First-principles data

monoclinic HfO₂, point defect V_{O}, O site type: 3 × Hf at mean 2.08 Å, spin polarization 1 μB at q = +1 and 0 μB at q = 0, metastable minimum used for q = 0 | DFT (r2SCAN) (remark: the host also self-traps holes; such values missed their lab check) | PL band width W(0 K) for hole capture by the 0 state: 0.47 eV